Compound & Symmetry & Theory & Theoretical minimum direct energy gap [eV] \\
\hline
Ni₂MnCl₆ & P3̄1m, no. 162 & r2SCAN+U & 2.91 \\
B2CN2 & R3m & HSE & 5.79 \\
K₂LiAlP₂ & Ibam, no. 72 & HSE & 2.98 \\
MnTa₂O₆ (manganese tantalate) & P3̄1m, no. 162 & GGA-PBE & 2.05 \\